Calculated properties

formula; case; method; remark; initial-state Zn 1s core-level binding energy shift relative to the Zn average in the defect-free film [eV]; defect-induced initial-state shift in the Zn 1s binding energy of the same atom [eV]
melt-quenched amorphous InGaZnO₄ (quench rate 3 K/ps); "Zn atom (bonded to 4 O; 3.88 Å from the defect) at an O vacancy holding one H (charge +1; as H on metal; the missing O was bonded to 1 Ga and 3 Zn; nearest metals Ga at 1.8 Å, Zn at 1.9 Å, Zn at 2.9 Å, Zn at 3.1 Å and Ga at 3.3 Å)"; r2SCAN; "not checked against measurements; a learned potential made the glass; includes a lasting rearrangement of the glass; without the cell's charged background, about 0.2 eV higher per unit of positive charge; with the core hole its sign may differ"; -0.12; -0.14